Zn4ZrLa3 (P4/mmm) / r2SCAN meta-GGA / Zn 3d electron count per atom (filled states) 9.9 / centre of gravity of the occupied Zn 3d states with respect to the Fermi energy -7.24 eV
skutterudite Fe4CeP12 / r2SCAN meta-GGA / electron density-of-states effective mass 28 m_0 / Nc at 300 K 3.7e+21 per cm³ / CB1–CB2 separation 0.00 eV / valence-band hole effective mass 0.85 m_0 / mdh* 0.91 m_0 / effective valence band density of states (300 K) 2.2e+19 per cm³